Simulation summary

formula; functional; lattice thermal conductivity (κxx + κyy + κzz)/3 at 300 K [W m⁻¹ K⁻¹]; lattice thermal conductivity (κxx + κyy + κzz)/3 at 300 K with one isotope per element [W m⁻¹ K⁻¹]
antifluorite Li₂Se; PET-OMat-S+D3(BJ) (machine-learned potential); 15.22; 17.13